| formula | symmetry | system | functional | remark | energy relative to the R3m structure [meV/atom] |
|---|---|---|---|---|---|
| moissanite-6H (SiC) | - | initial space group P63mc, form 2 | DFT-PBEsol | doubtful: it includes the strain energy of another functional's geometry | -0.80 |
| zinc blende ZnS | F-43m, no. 216 | - | PET-OMat-S (machine-learned potential) | - | -0.93 |